Simulation summary

Crystal & Space group & Functional & Result \\
\hline
ordered PdSi$_{0.25}$Ge$_{0.75}$ & P2$_{1}$/m, monoclinic & PET-OMat-S (machine-learned potential) & shear modulus (Hill average) 44.36 GPa; Young's modulus (Hill average) 119.2 GPa; Poisson's ratio (Hill average) 0.343 \\
Rh$_{3}$AgCu$_{4}$ & P3m1, trigonal & PET-OMat-S (machine-learned potential) & shear modulus (Hill average) 63.50 GPa; Young's modulus (Hill average) 168.5 GPa; elastic constant C11 277.5 GPa; elastic constant C12 130.1 GPa; elastic constant C13 99.05 GPa; elastic constant C33 253.9 GPa \\